1. Rh(111) at a terrace loading of 9.1 F/nm², etch step *RhF2 + *F → RhF3(g) (the Rh is an adatom, and takes F from the terrace), lateral cell area of 0.99 nm²: r2SCAN+rVV10 (remark: r2SCAN+rVV10's magnetism here may be an artefact) Bader charge on the reacting F atom in the transition state -0.59 e
2. amorphous-state HfF₄, ligand transfer F* + SiCl2(CH3)2 → Cl* + SiFCl(CH3)2, which hands Cl to a top Hf atom (originally bonded to 6 F), lateral cell area of 1.39 nm²: r2SCAN+rVV10 (remark: one site of one small amorphous model) Bader charge on the reacting F atom in the transition state -0.81 e, Bader charge on the reacting Hf atom in the transition state 2.86 e, Bader charge on the reacting Si atom in the transition state 2.93 e, Bader charge on the reacting Cl atom in the transition state -0.65 e
3. NiAl(110) with 1.1 F per square nanometre adsorbed on its terrace, etch step *Al + *F → AlF(g) (the Al is an adatom, and takes F from the terrace), lateral cell area of 0.92 nm²: r2SCAN+rVV10 Bader charge on the reacting F atom in the transition state -0.92 e
4. ScF3(100) at its fivefold site, ligand transfer F* + AlCl(CH3)2 → CH3* + AlFCl(CH3), which hands CH3 to a top Sc atom (originally bonded to 5 F), 1.62 nm² cell: r2SCAN+rVV10 Bader charge on the reacting F atom in the transition state -0.86 e, Bader charge on the reacting Al atom in the transition state 2.49 e, Bader charge on the reacting C atom in the transition state -0.43 e
5. β-ZrF₄(100) with one additional formula unit of ZrF₄, ligand transfer F* + Hacac → acac* + HF, which hands acac to the added Zr atom (originally bonded to 6 F), lateral cell area of 1.54 nm²: r2SCAN+rVV10 (remark: the saddle may be that of another motion) Bader charge on the reacting F atom in the transition state -0.73 e, Bader charge on the reacting H atom in the transition state 0.75 e
6. Ag(111) at a terrace loading of 3.5 F/nm², etch step *AgF + *F → AgF2(g) (the Ag is an adatom, and takes F from the terrace), lateral cell area of 1.15 nm²: r2SCAN+rVV10 Bader charge on the reacting F atom in the transition state -0.73 e
7. F-terminated α-Al₂O₃(0001) (10.2 F/nm²), ligand transfer F* + AlCl(CH3)2 → CH3* + AlFCl(CH3), which hands CH3 to a top Al atom (originally bonded to 2 O and 2 F), lateral cell area of 1.37 nm²: r2SCAN+rVV10 (remark: the starting site has a lower form) Bader charge on the reacting F atom in the transition state -0.93 e, Bader charge on the reacting C atom in the transition state -0.78 e
8. W(110) at a terrace loading of 0.9 F/nm², etch step *WOF3 + *F → WOF4(g) (the W is an adatom, and takes F from the terrace), lateral cell area of 1.13 nm²: r2SCAN+rVV10 Bader charge on the reacting F atom in the transition state -0.71 e